Simulation summary

compound  space group  theory  mean atomic volume [Å^3/atom]
Cu2RbI3  Cmcm, no. 63  r2SCAN+rVV10  33.1